Crystal, System, Functional, Remark, O 1s core-level shift with respect to the mean binding energy in the interior of a-Al2O3 without the defect [eV], "Initial-state term of the O 1s XPS chemical shift, measured from the mean peak position within the amorphous Al2O3 layer of the model without the defect [eV]", "O 1s CLS, screening part (ref. mean line inside defect-free a-Al2O3) [eV]"
(0001) Al0.25Ga0.75N capped with Al2O3, O atom (bonded to 3 Al at 1.78 to 2.00 Å; 6.4 Å from the defect's centre; 5.0 Å into the amorphous Al2O3 from the interface at the Ga face (0001) of Al0.25Ga0.75N) at an O vacancy (charge 0; 3.2 Å into the amorphous Al2O3 from the interface at the N face (000-1) of Al0.25Ga0.75N) in a stack, PBEsol ΔSCF on HSE06 geometries, atoms' shifts narrowly missed their lab check; one small model of the interface; the glass has partly ordered, -0.32, -0.32, 0.00